DFT results

compound, space group, functional, ΔEf [eV/atom]
Au2ZnSiS4, "I-42m, No. 121", GGA-PBEsol, -0.34
ordered Cd0.2Hg0.8Se0.8Te0.2, "I-4m2, No. 119", GGA-PBEsol, -0.26